First-principles data

compound, space group, system, theory, remark, ionization energy [eV]
TmCuS2, Pnma, (101) slab, DFT (r2SCAN), 4f levels left out, 5.04
LaBiSe, P4/nmm, (111) slab, DFT (r2SCAN), -, 3.65